[rev-vdW-DF2//r²SCAN+rVV10] SiO2(101) (α-cristobalite, 4.9 single silanols/nm²), reaction Ta-O-H* + SiH3(NiPr2) → Ta-O-SiH3* + HNiPr2 (next cycle's ligand exchange; following O-H* + TaCl5 → O-TaCl4* + HCl and then O-TaCl4* + H2O → O-TaCl3(OH)* + HCl and then O-TaCl3(OH)* + H2O → O-TaCl2(OH)2* + HCl and then O-TaCl2(OH)2* + H2O → O-TaCl(OH)3* + HCl and then O-TaCl(OH)3* + H2O → O-Ta(OH)4* + HCl; the grafted Ta is bonded to one O and one OH of the surface), simulation box cross-sectional area: 1.63 nm2 (remark: r2SCAN+rVV10 missed its lab check on barriers; a barrierless path may exist; a higher saddle may lie on the way; the saddle covers only a later part of the step; the saddle covers only part of the step): reverse barrier (from the adsorbed products) = 0.34 eV
[HSE06-D3(BJ)//r²SCAN+rVV10 with a CCSD(T) cluster correction] slab of Si(100)-(2×1) with one NH2 and one H bonded to every dimer, NH2 lining one side of the row and H the other, etch step (*Si)2(*SiH)Si(NH2) + HF(g) + HF(g) → (*Si)2(*SiH)SiF + HF(g) + NH3(g) (HF replacing NH2, with a second HF as the proton's relay), simulation box with 1.18 nm² in-plane area (remark: r2SCAN+rVV10 missed its lab check on barriers; a higher saddle may lie on the way; the saddle covers only a later part of the step; the saddle covers only part of the step): reverse barrier (from the adsorbed products) = 0.28 eV